DFT results

r²SCAN+rVV10 run on bare TiN(100) surface, reaction Ru(tmm)(CO)3 → Ru(tmm)(CO)2* + CO* (Ru(tmm)(CO)3 = tricarbonyl(trimethylenemethane)ruthenium) at a full inhibitor layer of pentanenitrile (bound by BuCN → C5H8N* + ½ H2; 2.8 per nm²), A = 1.78 nm² per cell (remark: not checked against measurements; from a constrained structure, not a true saddle) finished: energy of the transition state with respect to the separated reactants = 0.48 eV, transition-state destabilization by the inhibitor (positive if raised), inhibited minus uninhibited surface at their respective best sites = 1.25 eV
ωB97M-V//r²SCAN+rVV10 run on amorphous SiO2 with 4.1 OH/nm², reaction O-H* + RuCpEt(CO)2 → O-RuEt(CO)2* + CpH (RuCpEt(CO)2 = dicarbonyl(cyclopentadienyl)(ethyl)ruthenium) at a full inhibitor layer of acetic acid (bound by AcOH + OH* → C2H3O2* + H2O; 3.4 per nm²), A = 1.45 nm² per cell (remark: not checked against measurements; one patch of a glass that a learned potential made; the slab has a lower form) finished: energy of the transition state with respect to the separated reactants = 1.94 eV, ETS − EIS, with the adsorbed state as initial state (IS) = 2.73 eV, transition-state destabilization by the inhibitor (positive if raised), inhibited minus uninhibited surface at their respective best sites = 1.36 eV, E(adsorbed products) − E(separated reactants) = 0.67 eV, reaction energy from the separated reactants to the separated products = 1.02 eV
rev-vdW-DF2//r²SCAN+rVV10 run on clean tungsten (110) surface, reaction HfCp(NMe2)3 → C11H22HfN3* + H* (by C-H scission; HfCp(NMe2)3 = (cyclopentadienyl)tris(dimethylamido)hafnium) at a full inhibitor layer of butyltrihydroxysilane (bound by Si(nBu)(OH)3 → SiC4H11O3* + ½ H2; 5.4 per nm²), A = 1.48 nm² per cell (remark: not checked against measurements; a surface atom is drawn up, over an unknown barrier; from a constrained structure, not a true saddle; its electronic state is in doubt) finished: energy of the transition state with respect to the separated reactants = 9.60 eV, ETS − EIS, with the adsorbed state as initial state (IS) = 10.07 eV, transition-state destabilization by the inhibitor (positive if raised), inhibited minus uninhibited surface at their respective best sites = 12.27 eV
rev-vdW-DF2//r²SCAN+rVV10 run on bare Cu(110), reaction Ru(EtCp)2 → Ru(EtCp)* + EtCp* (Ru(EtCp)2 = bis(ethylcyclopentadienyl)ruthenium) at a full inhibitor layer of (dimethylamino)trimethylsilane (bound by SiMe3(NMe2) → SiC5H14N* + ½ H2; 1.9 per nm²), 1.08 nm² cell (remark: not checked against measurements; a surface atom is drawn up, over an unknown barrier; from a constrained structure, not a true saddle; the inhibitors move aside, over an unknown barrier) finished: energy of the transition state with respect to the separated reactants = 3.23 eV, ETS − EIS, with the adsorbed state as initial state (IS) = 3.93 eV, transition-state destabilization by the inhibitor (positive if raised), inhibited minus uninhibited surface at their respective best sites = 3.02 eV
r²SCAN+rVV10 run on clean ruthenium (0001) surface, reaction HfCp(NMe2)3 → Hf(C5H5)(NMe2)2* + NMe2* (HfCp(NMe2)3 = (cyclopentadienyl)tris(dimethylamido)hafnium) at a full inhibitor layer of (dimethylamino)dimethyl(octyl)silane (bound by SiMe2(nOct)(NMe2) → SiC12H28N* + ½ H2; 1.9 per nm²), less one molecule per cell,, A = 1.57 nm² per cell (remark: not checked against measurements; the inhibitors move aside, over an unknown barrier; the reference layer relaxed to a lower form) finished: energy of the transition state with respect to the separated reactants = 0.51 eV, ETS − EIS, with the adsorbed state as initial state (IS) = 1.84 eV, transition-state destabilization by the inhibitor (positive if raised), inhibited minus uninhibited surface at their respective best sites = 3.00 eV, E(adsorbed products) − E(separated reactants) = -0.12 eV
optB88-vdW//r²SCAN+rVV10 run on amorphous HfO2 with 6.7 OH/nm², reaction HfCl4 → HfCl3* + Cl* at a full inhibitor layer of benzotriazole (bound by benzotriazole + OH* → C6H4N3* + H2O; 4.2 per nm²), less one molecule per cell,, A = 1.19 nm² per cell (remark: not checked against measurements; from a constrained structure, not a true saddle; one patch of a glass that a learned potential made; the top may be a constrained point on the way into the layer) finished: energy of the transition state with respect to the separated reactants = -0.43 eV, transition-state destabilization by the inhibitor (positive if raised), inhibited minus uninhibited surface at their respective best sites = 1.57 eV